| Crystal | Case | Theory | Remark | Result |
|---|---|---|---|---|
| Ru(0001) (clean surface) | surface Ru atom (bonded to 9 Ru, and to 2 C of the adsorbate; 0.1 Å above the adsorbate-free surface's top heavy atom; one of 2 alike) beside intact adsorbed RuCp2, 0.99 nm⁻² coverage | PBEsol ΔSCF on r²SCAN+rVV10 geometries | its lab check passed, but had no case like this; partly dissociated, with a bond stretched by over 18% | Ru 3d5/2 core-level binding energy (CLBE, Fermi-level reference, aligned to one measured peak) 279.75 eV; Ru 3d5/2 relative binding energy (substrate line set to zero) -0.25 eV |
| W(110) (clean surface) | Ru atom (bonded to 4 C, and to 4 W of the surface) of intact adsorbed (benzene)(1,3-cyclohexadiene)ruthenium, 0.88 nm⁻² coverage | PBEsol ΔSCF on r²SCAN+rVV10 geometries | its lab check passed, but had no case like this; partly dissociated, with a bond stretched by over 18%; its calibration, in a metal, may not carry over; less sure for a transition metal in a compound | Ru 3d5/2 core-level binding energy (CLBE, Fermi-level reference, aligned to one measured peak) 279.51 eV |